We ran detailed balance with unit sticking on optB88-vdW//rev-vdW-DF2 on MoF6 adsorbed on the Mo(110) surface (remark: the same calculation in rev-vdW-DF2 missed its lab check on binding energies; an adsorbed state has a lower form, perhaps behind a barrier) and found that its log10 of the rate constant for desorption in s⁻¹ at 200 °C is -14.0, its log10 of the rate constant for desorption in s⁻¹ at 300 °C is -9.0 and its log10 of the rate constant for desorption in s⁻¹ at 400 °C is -5.4.
When the cyclic fragment cyclo[CH(CH3)CH2CH2CH2CH2] on the Si-terminated PtSi(011) slab (cell axes b < a < c) is calculated with detailed balance with unit sticking on optB88-vdW//rev-vdW-DF2 (remark: the same calculation in rev-vdW-DF2 missed its lab check on binding energies), the log10 of the rate constant for desorption in s⁻¹ at 200 °C is 10.0, the log10 of the rate constant for desorption in s⁻¹ at 300 °C is 11.1 and the log10 of the rate constant for desorption in s⁻¹ at 400 °C is 11.8.